Calculated properties

With PBE+U, we obtain for Li2CuFeF7 (Imma, orthorhombic) a largest atomic spin magnetic moment of 4.410 Bohr magnetons.